Simulation summary

## platinum grain-boundary diffusion along the CSL Σ5 (310)[001] symmetric tilt boundary in face-centred cubic copper
RPBE results
remark: the same calculation in r2SCAN missed its lab check
energy change on segregation from the lowest-energy site in bulk Cu (negative if energetically favourable): -0.20 eV